With HSE06 on r²SCAN geometries, we obtain for the Mo knock-on in molybdenum(IV) sulfide (2H, 6-fold S-coordinated PKA, 150 atoms, T = 0 K, r2SCAN+rVV10 lattice constants, PKA direction [-1 0.52 0.48 0.11] at 36° to a bond, impact parameter 0.9 Å on the Mo atom 3.0 Å ahead, one run, E_PKA = 32.6 eV) (remark: not checked against measurements; run without spin, though a magnetic state lies lower) a total formation energy of the relaxed residual defects of 9.37 eV.